Simulation summary

## α-quartz SiO2(10-10) with 7.6 vicinal silanols per nm², etch step (*O)2SiF2 + HF(g) + HF(g) → (*O)SiF3 + *OH + HF(g) (HF breaking the Si-O back bond, with a second HF as the proton's relay; once the site has reacted with 1 HF), 1.31 nm² cell
RPBE//r²SCAN+rVV10 results
remark: r2SCAN+rVV10 missed its lab check on barriers; a higher saddle may lie on the way
activation barrier (from the adsorbed state): 2.70 eV
transition-state energy (relative to the separated reactants): 1.86 eV
reverse barrier (from the adsorbed products): 1.45 eV